InAl5As6 (P-3m1, trigonal), Pb_Al defect (site 2 of 3), 5% Pb
functional: GGA-PBE
N(E) within ~0.4 eV of E_F: 0.317 states/eV per atom